Relaxed structures from a DFT study of interstitial O near the interface of amorphous Al2O3 on amorphous SiO2

They can include metastable forms and reference structures, such as a clean host or a free molecule. Learned potentials proposed many of the starting structures, and made any amorphous part.

A periodic cell (Al52O149Si35, charge -1, net moment 1 μB), relaxed in r2SCAN:
236
Lattice="11 0 0 0 11 0 0 0 24.3453" pbc="T T T"
Al 2.542 2.764 0.147
Al 2.402 8.445 0.113
Al 5.379 0.84 0.214
O 2.881 6.133 0.213
Si 7.18 7.294 0.236
O 1.083 1.815 0.414
Si 8.941 5.031 0.437
O 4.233 8.509 0.364
O 4.112 2.023 0.546
Al 6.005 4.674 0.552
O 2.549 10.175 0.75
Al 1.037 0.08 0.861
Al 10.539 2.666 0.886
O 7.664 4.238 1.122
O 6.1 6.411 1.12
O 9.425 1.427 1.216
Al 9.873 7.653 1.295
O 8.099 8.19 1.284
O 9.596 5.916 1.67
O 1.823 7.871 1.7
O 5.198 0.035 1.809
O 2.631 3.545 1.762
Al 2.358 6.187 1.9
Al 4.103 9.642 1.854
O 5.431 4.008 2.056
Al 4.179 2.837 2.217
O 10.914 3.418 2.431
Al 8.482 1.184 2.607
O 0.681 10.716 2.583
O 5.681 8.422 2.731
O 10.508 8.407 2.69
Al 5.425 6.661 2.82
Al 7.37 8.996 2.855
O 7.519 10.731 2.884
Al 7.133 4.022 2.984
O 1.195 5.404 2.957
Al 1.291 9.017 3.002
O 7.055 2.179 3.084
Al 10.328 5.027 3.062
O 3.703 6.314 3.091
Al 1.524 3.552 3.19
O 3.097 9.57 3.316
Al 5.906 0.743 3.375
O 4.419 1.85 3.649
O 8.75 4.293 3.685
O 6.406 5.572 3.83
Al 0.28 0.741 3.957
O 9.591 1.313 4
O 1.56 1.917 4.026
O 8.291 8.258 4.139
O 2.84 3.893 4.34
O 10.187 6.151 4.418
Al 10.158 7.894 4.413
O 5.469 10.505 4.63
Al 3.076 5.591 4.674
O 0.919 8.474 4.661
Al 3.797 9.98 4.889
Al 3.187 2.198 5.002
Al 9.339 2.349 5.417
O 10.66 3.532 5.423
Al 9.147 5.044 5.435
O 0.169 10.861 5.514
O 2.994 0.413 5.595
O 4.525 5.373 5.609
Al 6.256 5.782 5.727
O 7.957 6.237 5.92
O 2.054 6.33 5.896
Al 7.846 8.047 5.895
O 3.468 8.55 5.875
O 8.198 3.531 6.022
O 6.473 1.467 6.083
Al 1.73 8.101 6.192
O 9.788 8.282 6.232
O 7.916 9.9 6.189
Al 6.379 10.775 6.166
O 6.059 7.514 6.307
Al 9.629 10.407 6.488
Al 1.566 0.19 6.593
O 3.57 2.853 6.691
O 9.445 1.246 6.784
Al 6.918 2.846 7
Al 0.029 4.017 7.045
O 10.076 5.482 7.003
Al 4.342 4.513 7.183
O 6.108 4.458 7.178
Al 4.574 8.015 7.191
O 5.453 9.739 7.226
O 1.705 9.681 7.414
O 1.2 1.557 7.642
O 1.642 4.313 7.568
Al 10.199 7.107 7.729
O 0.975 7.423 7.775
Al 2.056 6.006 7.862
O 3.831 6.336 7.904
Al 2.523 2.882 8.232
O 10.029 10.446 8.231
Al 10.46 1.372 8.342
O 10.196 3.211 8.42
O 8.734 7.961 8.554
O 6.825 2.483 8.71
O 3.915 8.849 8.748
O 4.024 3.961 8.905
Al 5.618 9.717 8.985
Al 2.259 9.429 9.075
O 7.885 5.076 9.202
Al 8.776 9.667 9.21
O 7.233 10.499 9.15
Al 9.584 4.584 9.379
O 10.425 6.157 9.361
Al 7.639 6.863 9.426
O 4.948 0.338 9.465
Al 6.327 4.02 9.524
O 6.192 7.993 9.587
O 1.96 5.601 9.799
O 1.829 2.793 9.897
Al 6.595 1.136 10.027
O 2.32 10.947 9.971
O 10.783 1.069 10.175
Al 3.794 5.325 10.167
O 5.625 5.476 10.328
O 1.793 8.215 10.397
Al 0.613 6.752 10.577
Al 1.508 1.318 10.811
O 8.232 1.423 10.751
Al 4.021 0.038 10.938
O 5.948 2.837 10.933
O 9.256 9.996 10.852
O 10.09 4.182 11.035
Si 9.505 0.559 11.141
Al 1.438 4.056 11.139
O 3.96 6.917 11.176
O 7.851 6.99 11.165
Al 5.808 7.141 11.205
O 10.452 7.696 11.513
O 3.224 4.219 11.628
Si 2.968 8.142 11.599
O 3.815 9.459 11.633
O 5.769 0.28 11.669
O 3.023 1.096 11.997
O 1.035 5.604 12.103
O 0.918 2.537 12.228
O 7.694 4.183 12.203
Si 9.081 7.319 12.223
Si 6.43 3.236 12.437
Si 9.258 4.441 12.428
O 10.033 0.825 12.657
O 5.971 7.944 12.747
O 9.343 5.923 13.023
O 2.213 7.749 12.982
Si 6.091 0.48 13.237
Si 3.688 4.135 13.198
O 5.301 4.144 13.206
Si 10.736 2.128 13.316
O 8.542 8.38 13.3
O 6.804 1.945 13.355
O 9.814 3.418 13.53
Si 1.687 6.288 13.457
Si 3.253 1.21 13.617
Si 7.005 8.626 13.763
O 2.948 5.374 13.943
O 6.887 10.254 13.891
O 4.676 0.602 14.023
O 3.175 2.793 13.962
O 2.171 0.314 14.406
O 0.61 6.425 14.632
O 0.119 1.735 14.83
O 6.831 7.969 15.233
Si 1.077 0.657 15.546
Si 10.993 6.528 16.115
O 0.325 10.343 16.067
O 9.829 5.438 16.42
O 10.376 7.999 16.396
O 1.792 1.321 16.811
Si 6.831 7.924 16.831
O 1.194 6.267 17.154
Si 10.733 9.354 17.2
O 5.419 7.304 17.315
O 7.09 9.477 17.328
O 7.834 6.787 17.412
O 8.161 1.246 17.589
O 1.71 3.738 17.68
Si 8.846 5.572 17.717
O 9.485 10.037 17.944
O 8.192 4.07 17.963
O 3.217 8.332 17.968
Si 8.002 10.641 18.048
Si 1.873 2.21 18.131
Si 1.855 5.252 18.206
O 3.416 5.685 18.252
Si 4.216 7.104 18.334
O 0.732 9.002 18.413
Si 8.027 2.565 18.596
O 3.323 1.969 18.814
O 9.712 6.136 18.98
Si 2.202 8.985 19.035
O 0.778 1.713 19.242
O 6.563 2.311 19.282
O 2.627 10.492 19.346
O 7.365 10.792 19.54
O 1.079 5.298 19.637
O 9.095 2.442 19.831
Si 3.368 0.789 19.928
O 4.689 7.199 19.891
O 4.88 0.405 20.195
Si 6.391 0.94 20.164
Si 10.647 5.77 20.264
O 2.311 8.067 20.369
Si 0.854 1.418 20.856
O 9.72 4.701 21.038
Si 3.625 7.441 21.105
O 2.455 1.292 21.197
Si 9.581 3.133 21.233
O 0.101 0.099 21.38
O 10.984 6.819 21.413
O 0.076 2.614 21.607
O 6.699 1.213 21.689
O 3.33 6.093 21.93
O 4.302 8.538 22.073
O 9.99 8.979 22.171
O 8.528 2.836 22.421
Si 10.226 10.501 22.629
Si 0.045 7.84 22.661
O 8.822 0.266 22.817
Si 7.755 1.473 22.868
O 1.572 8.283 22.97
O 2.542 3.889 23.216
Si 3.436 5.222 23.3
Si 5.086 9.012 23.375
O 5.197 10.58 23.414
O 4.989 4.793 23.547
O 6.514 8.235 23.487
O 8.092 6.13 23.881
O 10.977 10.425 24.041
O 10.503 7.333 24.093
O 6.879 1.644 24.207
O 10.045 4.038 24.246

A periodic cell (Al52O149Si35, charge -2), relaxed in r2SCAN:
236
Lattice="11 0 0 0 11 0 0 0 24.3453" pbc="T T T"
Al 2.348 8.709 0.115
Al 5.405 0.84 0.224
Al 2.536 2.686 0.165
O 3.003 5.968 0.309
Si 7.165 7.294 0.275
O 0.997 1.852 0.366
O 4.192 8.627 0.438
Si 8.934 5.059 0.469
O 4.134 1.998 0.571
Al 6.017 4.648 0.579
O 2.388 10.374 0.583
Al 0.862 0.136 0.85
Al 10.516 2.722 0.904
O 6.075 6.405 1.142
O 7.676 4.26 1.179
O 9.447 1.444 1.251
Al 9.88 7.678 1.288
O 8.095 8.191 1.31
O 1.827 7.924 1.639
O 9.609 5.942 1.691
O 5.295 0.024 1.824
O 2.601 3.433 1.791
Al 2.372 6.249 1.9
Al 4.397 9.517 2.043
O 5.42 3.999 2.077
Al 4.177 2.812 2.229
O 10.902 3.469 2.451
O 0.662 10.715 2.592
Al 8.522 1.21 2.659
O 5.732 8.41 2.746
O 10.518 8.404 2.692
Al 5.413 6.628 2.835
Al 7.445 9.008 2.9
O 7.588 10.738 2.936
Al 7.147 4.033 3.03
O 1.241 5.426 2.973
Al 1.315 9.034 2.989
O 7.075 2.195 3.081
Al 10.319 5.059 3.106
O 3.692 6.372 3.13
Al 1.519 3.556 3.203
O 3.152 9.578 3.293
Al 5.946 0.783 3.419
O 4.423 1.842 3.672
O 8.75 4.318 3.745
O 6.356 5.556 3.851
Al 0.284 0.707 3.984
O 9.639 1.361 4.026
O 1.536 1.915 4.04
O 8.314 8.218 4.163
O 2.85 3.876 4.356
Al 10.176 7.885 4.425
O 10.226 6.145 4.479
O 0.952 8.452 4.637
O 5.493 10.5 4.59
Al 3.018 5.593 4.682
Al 3.826 9.996 4.912
Al 3.139 2.168 4.985
Al 9.472 2.305 5.517
Al 9.155 5.056 5.499
O 0.17 10.79 5.509
O 2.973 0.41 5.584
O 10.752 3.51 5.611
O 4.426 5.402 5.683
Al 6.193 5.821 5.721
O 7.912 6.223 5.887
O 2.003 6.299 5.912
Al 7.813 8.008 5.942
O 3.431 8.567 5.851
O 6.521 1.496 5.964
O 8.359 3.488 6.139
Al 1.722 8.088 6.201
O 9.816 8.305 6.231
O 7.891 9.836 6.178
Al 6.43 10.803 6.155
O 6.009 7.561 6.288
Al 1.552 0.113 6.575
Al 9.601 10.256 6.551
O 9.455 1.095 6.782
O 3.465 2.793 6.769
O 6.156 4.389 6.892
Al 6.982 2.829 6.953
Al 4.425 4.3 7.091
O 10.004 5.536 7.105
O 5.34 9.895 7.115
Al 4.564 8.201 7.199
Al 10.826 4.027 7.295
O 1.698 9.659 7.456
O 1.139 1.411 7.685
O 1.515 4.286 7.697
Al 10.204 7.189 7.747
Al 2.038 6.005 7.777
O 0.962 7.414 7.759
O 3.771 6.623 7.932
Al 2.264 2.743 8.175
O 9.836 10.267 8.318
Al 10.391 1.084 8.372
O 10.123 2.931 8.53
O 8.611 7.784 8.498
O 6.674 2.635 8.661
O 3.982 9.005 8.821
O 7.147 10.922 8.812
O 4.366 4.275 8.887
Al 5.525 10.037 8.877
Al 2.329 9.51 9.111
Al 8.225 9.522 9.256
O 4.839 0.61 9.448
O 8.031 4.691 9.449
Al 6.205 4.191 9.537
O 10.412 6.382 9.528
Al 4.097 5.995 9.607
Al 8.627 6.354 9.643
O 2.174 5.737 9.705
O 6.487 8.752 9.759
Al 6.528 1.308 9.905
O 1.866 2.83 9.938
Al 9.077 3.34 9.884
O 2.315 0.017 10.027
O 5.899 5.933 9.965
O 10.766 0.919 10.222
O 8.367 1.732 10.413
O 1.879 8.302 10.437
Al 0.644 6.947 10.668
O 8.817 10.095 10.822
Al 4.032 0.157 10.948
Al 1.484 1.343 10.932
Al 1.943 4.378 10.855
O 6.071 3.089 11.011
O 4.185 7.167 10.997
Al 6.151 7.474 10.97
Si 9.37 0.555 11.063
O 9.979 3.986 11.227
O 8.1 7.031 11.181
O 5.879 0.415 11.569
Si 3.125 8.246 11.589
O 3.365 4.13 11.767
O 10.606 7.857 11.753
O 3.831 9.632 11.758
O 3.12 1.238 12.01
O 1.169 5.653 11.992
O 0.825 2.022 12.442
Si 9.239 7.343 12.373
O 9.519 0.892 12.628
Si 6.457 3.344 12.581
O 7.739 4.285 12.587
O 6.114 8.006 12.639
Si 9.342 4.387 12.663
O 2.423 7.711 12.954
O 9.551 5.913 13.097
Si 6.138 0.516 13.169
Si 3.704 4.097 13.327
Si 10.551 1.885 13.399
O 6.844 1.969 13.357
O 5.317 4.138 13.424
Si 1.777 6.301 13.412
O 8.607 8.326 13.473
Si 3.274 1.227 13.636
Si 7.04 8.665 13.747
O 9.935 3.347 13.751
O 6.948 10.293 13.818
O 4.72 0.594 13.955
O 2.932 5.345 14.026
O 3.19 2.77 14.122
O 2.224 0.297 14.438
O 0.676 6.527 14.569
O 10.814 1.198 14.841
O 6.682 8.044 15.211
Si 1.075 0.51 15.547
Si 0.075 6.518 16.06
O 0.677 10.121 16.245
O 9.935 5.398 16.374
O 10.395 7.942 16.445
O 1.622 1.452 16.715
Si 6.851 7.929 16.793
O 1.298 6.252 17.075
O 7.865 6.737 17.233
Si 10.822 9.249 17.288
O 7.208 9.454 17.312
O 5.481 7.345 17.426
O 8.232 1.236 17.539
Si 8.895 5.563 17.622
O 1.75 3.756 17.747
O 8.243 4.061 17.885
O 9.592 10.067 17.929
Si 8.091 10.64 18.02
Si 1.834 2.2 18.093
O 3.243 8.326 18.064
Si 1.897 5.282 18.204
O 3.462 5.697 18.312
Si 4.264 7.114 18.417
Si 8.062 2.562 18.524
O 0.696 8.812 18.576
O 3.301 1.852 18.691
O 9.693 6.169 18.916
Si 2.19 8.91 19.137
O 0.774 1.686 19.232
O 6.575 2.305 19.167
O 2.556 10.435 19.435
O 7.413 10.813 19.5
O 1.067 5.381 19.6
O 9.098 2.447 19.787
Si 3.362 0.752 19.878
O 4.73 7.186 19.981
O 4.891 0.375 20.084
Si 6.394 0.953 20.076
Si 10.621 5.814 20.213
O 2.334 7.993 20.46
Si 0.883 1.454 20.857
O 9.688 4.728 20.959
O 2.497 1.343 21.147
Si 9.589 3.159 21.175
Si 3.651 7.388 21.189
O 10.948 6.827 21.4
O 0.144 0.17 21.48
O 0.102 2.69 21.54
O 6.649 1.3 21.601
O 3.367 6.036 21.999
O 10.005 9.006 22.101
O 4.267 8.517 22.164
O 8.551 2.841 22.371
Si 0.021 7.852 22.646
Si 10.166 10.516 22.623
O 8.738 0.258 22.701
Si 7.716 1.504 22.785
O 1.543 8.269 23.009
O 2.606 3.8 23.223
Si 3.5 5.13 23.348
Si 5.072 9.043 23.427
O 5.238 10.603 23.393
O 5.071 4.719 23.526
O 6.483 8.243 23.548
O 8.06 6.131 23.91
O 6.876 1.679 24.145
O 10.424 7.348 24.057
O 10.763 10.4 24.103
O 10.017 4.069 24.244

A periodic cell (Al52O149Si35, charge -2), relaxed in r2SCAN:
236
Lattice="11 0 0 0 11 0 0 0 24.3453" pbc="T T T"
Al 2.534 2.772 0.143
Al 2.346 8.785 0.068
Al 5.385 0.886 0.198
Si 7.146 7.345 0.247
O 0.997 1.933 0.333
O 3.013 6.042 0.289
O 4.187 8.696 0.364
O 4.126 2.057 0.548
Si 8.92 5.116 0.462
Al 6.003 4.717 0.578
O 2.359 10.439 0.569
Al 0.835 0.221 0.817
Al 10.52 2.789 0.894
O 6.069 6.471 1.144
O 9.466 1.495 1.24
O 7.664 4.303 1.161
Al 9.882 7.717 1.253
O 8.098 8.255 1.255
O 1.864 8.005 1.598
O 9.561 6.003 1.698
O 5.287 0.072 1.798
O 2.605 3.502 1.782
Al 2.374 6.321 1.884
Al 4.407 9.553 1.986
O 5.42 4.049 2.075
Al 4.173 2.863 2.213
O 10.896 3.507 2.452
O 10.534 8.48 2.63
O 0.657 10.821 2.571
Al 8.545 1.253 2.653
O 5.741 8.472 2.731
Al 7.467 9.059 2.836
O 1.19 5.507 2.892
Al 5.406 6.678 2.863
Al 1.353 9.157 2.89
O 7.592 10.786 2.881
Al 7.158 4.079 3.022
O 7.093 2.235 3.109
Al 10.311 5.107 3.09
O 3.669 6.455 3.143
Al 1.514 3.633 3.191
O 3.193 9.691 3.249
Al 5.948 0.831 3.369
O 4.428 1.913 3.664
O 8.758 4.348 3.745
O 6.424 5.616 3.826
Al 0.319 0.795 4.002
O 9.638 1.389 4.045
O 1.573 1.99 4.041
O 8.356 8.272 4.1
O 2.758 4.014 4.385
Al 10.246 7.929 4.356
O 10.243 6.192 4.473
O 1.034 8.51 4.505
O 5.564 10.634 4.646
Al 3 5.706 4.762
Al 3.889 10.105 4.862
Al 3.161 2.285 5.024
Al 9.38 2.385 5.508
O 10.675 3.61 5.527
Al 9.195 5.066 5.518
O 0.25 10.828 5.502
O 3.003 0.441 5.612
O 4.488 5.457 5.577
Al 6.259 5.793 5.711
Al 7.785 8.068 5.807
O 3.579 8.625 5.757
O 7.995 6.291 5.921
Al 1.877 8.248 6.009
O 1.947 6.498 6.054
O 7.989 9.876 6.15
O 8.271 3.558 6.156
O 6.054 7.552 6.179
O 9.985 8.362 6.173
Al 6.476 10.824 6.244
O 6.578 1.505 6.36
Al 9.699 10.372 6.474
Al 1.614 0.11 6.647
O 3.583 2.91 6.666
O 9.518 1.182 6.764
O 6.129 4.493 7.016
O 10.103 5.553 7.14
Al 6.978 2.949 7.22
Al 0.017 4.06 7.184
Al 4.394 4.597 7.206
Al 4.614 8.072 7.178
O 5.527 9.753 7.193
O 1.668 9.476 7.38
O 1.651 4.358 7.608
Al 10.218 7.239 7.585
O 1.241 1.485 7.656
O 3.889 6.403 7.812
Al 2.131 6.036 8.015
Al 2.603 2.939 8.227
O 10.078 10.392 8.221
Al 10.508 1.295 8.331
O 10.135 3.091 8.422
O 0.751 7.16 8.476
O 8.844 7.917 8.549
O 3.936 8.866 8.725
O 4.025 3.99 8.871
O 6.925 2.604 8.987
O 8.031 5.158 9.013
Al 5.62 9.707 8.952
Al 2.309 9.328 9.133
Al 8.842 9.629 9.247
O 7.282 10.451 9.18
Al 7.637 6.849 9.31
O 5.013 0.335 9.515
O 6.218 7.95 9.499
Al 9.503 4.302 9.558
O 2.273 5.619 9.837
O 1.923 2.773 9.861
O 2.34 10.908 9.931
Al 6.664 1.034 10.124
Al 6.885 3.998 10.148
O 10.963 4.968 10.142
O 10.793 1.052 10.158
Al 3.986 5.18 10.292
O 5.806 5.402 10.437
Al 0.754 6.665 10.415
O 1.91 8.189 10.534
Al 1.522 1.327 10.763
O 8.243 1.279 10.904
O 9.393 9.92 10.856
Al 4.023 10.997 10.945
Al 1.462 4.189 10.961
O 8.584 3.972 11.065
O 7.832 6.952 11.074
O 10.37 7.524 11.075
Si 9.572 0.469 11.174
O 4.108 6.854 11.239
Al 5.914 7.121 11.191
O 6.097 2.96 11.398
O 3.942 9.413 11.649
O 5.751 0.338 11.744
O 3.242 4.146 11.726
Si 3.11 8.074 11.674
O 2.929 0.975 12.019
Si 9.139 7.26 12.031
O 0.852 2.646 12.081
O 1.161 5.715 12.096
Si 8.828 4.416 12.629
O 10.186 0.762 12.655
O 9.413 5.876 12.845
O 6.073 7.869 12.767
Si 6.287 3.22 12.98
O 2.437 7.714 13.119
Si 10.77 2.167 13.221
O 8.655 8.323 13.163
Si 6.036 0.397 13.331
Si 3.446 3.974 13.345
O 7.38 4.358 13.303
O 9.75 3.372 13.402
Si 1.7 6.311 13.491
Si 3.132 1.032 13.644
O 6.714 1.827 13.707
O 5.006 3.917 13.672
Si 7.139 8.559 13.729
O 6.907 10.17 13.891
O 4.566 0.44 14.048
O 2.886 2.591 14.008
O 2.724 5.205 14.113
O 2.053 0.126 14.441
O 0.55 6.591 14.596
O 0.169 1.833 14.759
O 7.036 7.937 15.235
Si 0.988 0.68 15.525
Si 10.967 6.604 16.086
O 0.108 10.48 16.132
O 9.796 5.51 16.377
O 10.336 8.056 16.443
O 1.759 1.323 16.779
Si 6.861 7.936 16.822
O 1.168 6.287 17.118
O 5.411 7.349 17.257
Si 10.671 9.408 17.255
O 7.076 9.497 17.338
O 7.804 6.799 17.499
O 8.187 1.242 17.605
O 1.674 3.752 17.658
Si 8.855 5.599 17.703
O 8.232 4.082 17.937
O 3.213 8.347 17.95
Si 1.834 2.218 18.093
O 9.439 9.999 18.105
Si 7.974 10.65 18.093
Si 1.846 5.274 18.16
O 3.411 5.706 18.198
Si 4.22 7.121 18.293
O 0.742 9.053 18.404
Si 8.033 2.586 18.573
O 3.282 1.991 18.79
O 9.749 6.149 18.953
Si 2.208 9 19.024
O 0.745 1.704 19.211
O 6.539 2.363 19.204
O 2.645 10.499 19.341
O 1.103 5.322 19.614
O 7.303 10.848 19.567
O 9.06 2.471 19.845
Si 3.338 0.823 19.913
O 4.685 7.206 19.863
Si 6.35 1.037 20.145
O 4.851 0.481 20.206
Si 10.671 5.791 20.243
O 2.319 8.077 20.358
Si 0.821 1.442 20.833
O 9.714 4.745 21.021
Si 3.637 7.456 21.096
O 2.415 1.301 21.179
Si 9.588 3.175 21.224
O 0.029 0.161 21.395
O 0.015 6.841 21.391
O 0.099 2.686 21.555
O 6.641 1.427 21.651
O 3.369 6.13 21.964
O 4.292 8.587 22.056
O 9.969 8.988 22.118
O 8.595 2.847 22.453
Si 0.041 7.871 22.632
Si 10.115 10.517 22.594
O 8.674 0.235 22.703
Si 7.719 1.529 22.834
O 1.553 8.348 22.957
O 2.619 3.884 23.197
Si 3.506 5.22 23.317
Si 5.069 9.098 23.348
O 5.237 10.66 23.35
O 5.078 4.806 23.507
O 6.468 8.281 23.505
O 8.052 6.184 23.893
O 10.483 7.345 24.052
O 10.761 10.463 24.056
O 6.885 1.698 24.197
O 10.027 4.147 24.25

A periodic cell (Al52O149Si35, charge +1, net moment 1 μB), relaxed in r2SCAN:
236
Lattice="11 0 0 0 11 0 0 0 24.3453" pbc="T T T"
Al 5.347 0.983 0.136
Al 2.482 2.884 0.145
Al 2.383 8.374 0.05
O 2.87 6.316 0.206
Si 7.101 7.387 0.253
O 1.031 1.922 0.379
Si 8.874 5.126 0.41
O 4.184 8.681 0.372
O 4.058 2.14 0.511
Al 5.974 4.784 0.566
O 2.368 10.264 0.602
Al 0.868 0.181 0.761
Al 10.501 2.772 0.84
O 7.627 4.32 1.14
O 9.438 1.494 1.195
O 6.042 6.504 1.175
Al 9.823 7.739 1.232
O 8.066 8.276 1.259
O 9.523 6.01 1.649
Al 3.825 9.991 1.614
O 5.124 0.178 1.746
O 1.831 7.953 1.693
O 2.606 3.662 1.791
Al 2.363 6.278 1.935
O 5.402 4.091 2.068
Al 4.151 2.914 2.183
O 10.88 3.5 2.415
O 0.598 10.822 2.51
Al 8.487 1.223 2.575
O 10.495 8.486 2.615
O 7.486 10.793 2.814
O 1.139 5.496 2.933
Al 5.406 6.722 2.915
Al 7.386 9.047 2.85
Al 1.24 9.145 2.878
Al 7.085 4.074 2.979
Al 10.3 5.115 2.981
O 5.785 8.401 2.96
O 7.069 2.247 3.055
Al 1.489 3.645 3.221
O 3.656 6.389 3.2
O 3.032 9.815 3.173
Al 5.906 0.838 3.282
O 4.4 1.972 3.647
O 8.72 4.393 3.693
Al 0.297 0.825 3.925
O 1.616 1.968 3.938
O 6.339 5.556 3.943
O 9.581 1.331 3.98
O 8.367 8.315 4.102
O 10.146 6.217 4.347
Al 10.181 7.968 4.345
O 2.718 4.045 4.471
O 0.961 8.512 4.529
O 5.501 10.682 4.594
Al 3.818 10.21 4.681
Al 3.025 5.727 4.813
Al 3.15 2.304 5.01
Al 9.371 2.32 5.434
O 10.79 3.361 5.393
Al 9.133 5.124 5.396
O 0.228 10.868 5.469
O 2.986 0.489 5.597
O 3.545 8.742 5.641
O 4.407 5.66 5.845
Al 6.213 5.886 5.787
Al 7.883 8.149 5.824
O 6.605 1.606 6.037
O 7.984 6.322 6.021
Al 1.852 8.299 5.997
O 8.353 3.606 6.091
O 1.978 6.556 6.139
O 7.992 9.977 6.093
Al 6.499 10.921 6.079
O 6.1 7.682 6.211
O 9.844 8.288 6.196
Al 9.693 10.405 6.466
Al 1.586 0.138 6.595
O 3.541 2.914 6.708
O 9.486 1.213 6.776
O 10.295 5.472 6.767
Al 6.975 2.981 6.949
Al 4.725 8.509 6.924
Al 0.005 3.912 7.024
O 6.082 4.484 7.045
O 5.596 10.009 7.223
Al 4.311 4.528 7.299
O 1.686 9.508 7.362
Al 9.853 6.948 7.64
O 1.256 1.465 7.691
O 1.573 4.234 7.672
Al 1.845 5.951 7.883
O 10.148 10.464 8.203
Al 2.516 2.796 8.281
O 3.555 5.913 8.343
Al 10.516 1.3 8.364
O 10.152 3.113 8.39
O 0.487 7.018 8.459
O 8.756 8.155 8.509
O 4.007 8.793 8.551
O 6.96 2.336 8.68
O 8.826 5.76 8.832
O 4.183 3.637 8.993
Al 2.437 9.434 9.029
Al 5.716 9.672 8.986
Al 8.919 9.745 9.237
O 7.438 3.618 9.282
O 7.326 10.459 9.265
Al 9.184 4.141 9.427
Al 7.769 7.042 9.441
O 5.046 0.203 9.649
O 6.242 7.971 9.627
Al 5.724 3.704 9.879
O 1.877 2.765 9.953
O 2.436 10.924 9.951
O 1.733 5.505 10.149
O 10.843 1.038 10.199
Al 3.673 5.417 10.162
Al 0.678 6.952 10.249
O 1.881 8.285 10.334
Al 6.678 0.813 10.371
O 5.555 5.356 10.401
Al 1.586 1.273 10.847
O 8.312 1.321 10.875
O 9.461 9.92 10.862
O 9.964 4.196 10.975
O 5.89 2.493 11.142
O 3.978 6.949 11.137
Al 4.072 10.916 11.088
Si 9.628 0.471 11.22
O 7.768 6.76 11.166
Al 5.837 7.03 11.219
O 10.297 7.311 11.168
Al 1.467 3.997 11.285
Si 2.929 8.078 11.647
O 3.302 4.213 11.675
O 5.859 0.019 11.858
O 3.711 9.412 11.864
O 3.095 1.048 12.046
O 0.94 2.399 12.235
O 7.675 4.02 12.215
Si 9.051 7.123 12.162
Si 9.246 4.341 12.444
Si 6.474 3.051 12.604
O 0.929 5.049 12.605
O 10.14 0.68 12.736
O 2.002 7.474 12.807
O 6.013 7.841 12.772
O 9.296 5.815 13.074
O 8.583 8.3 13.151
O 5.35 3.988 13.305
Si 3.735 4.103 13.266
Si 6.13 0.321 13.431
Si 10.785 2.035 13.361
O 6.888 1.77 13.5
O 9.777 3.264 13.488
Si 1.671 6.065 13.588
Si 3.269 1.172 13.682
Si 7.083 8.484 13.791
O 3.163 2.759 13.991
O 3.106 5.387 14.034
O 4.687 0.554 14.121
O 6.917 10.092 14.073
O 2.168 0.272 14.434
O 0.701 6.452 14.792
O 0.161 1.741 14.892
O 7.012 7.79 15.247
Si 1.103 0.643 15.602
O 0.309 10.361 16.131
Si 10.98 6.548 16.217
O 9.802 5.452 16.438
O 10.327 8.014 16.44
O 1.869 1.317 16.828
Si 6.857 7.874 16.848
Si 10.694 9.364 17.247
O 1.128 6.306 17.316
O 5.397 7.307 17.255
O 7.083 9.445 17.308
O 7.804 6.759 17.541
O 8.128 1.222 17.588
O 1.707 3.755 17.672
Si 8.832 5.538 17.744
O 8.169 4.041 17.945
O 3.191 8.327 17.928
O 9.451 10.036 18.006
Si 1.877 2.231 18.137
Si 7.96 10.622 18.061
Si 1.86 5.246 18.265
O 3.418 5.693 18.279
Si 4.211 7.12 18.301
O 0.696 9 18.448
Si 7.987 2.547 18.579
O 3.299 2.02 18.886
O 9.735 6.056 18.997
Si 2.189 8.998 18.996
O 0.744 1.721 19.209
O 6.507 2.306 19.235
O 2.617 10.513 19.258
O 7.3 10.793 19.548
O 1.114 5.226 19.717
O 9.04 2.45 19.84
Si 3.327 0.78 19.932
O 4.702 7.269 19.858
Si 6.328 0.959 20.143
O 4.832 0.39 20.226
Si 10.67 5.73 20.277
O 2.311 8.113 20.353
Si 0.792 1.381 20.809
O 9.739 4.697 21.095
Si 3.638 7.511 21.063
O 2.373 1.204 21.204
Si 9.569 3.127 21.225
O 10.954 0.088 21.285
O 10.979 6.835 21.382
O 0.053 2.578 21.602
O 6.612 1.345 21.66
O 3.336 6.181 21.921
O 4.265 8.61 22.071
O 9.895 8.962 22.136
O 8.547 2.838 22.443
Si 10.088 10.507 22.54
Si 10.994 7.857 22.612
O 8.662 0.228 22.734
Si 7.697 1.513 22.822
O 1.498 8.343 22.939
O 2.455 4.051 23.261
Si 3.404 5.341 23.295
Si 5.039 9.129 23.354
O 5.122 10.701 23.379
O 6.451 8.34 23.51
O 4.935 4.877 23.585
O 7.979 6.202 23.881
O 10.452 7.342 24.049
O 10.812 10.497 23.969
O 6.87 1.728 24.192
O 9.993 4.146 24.233
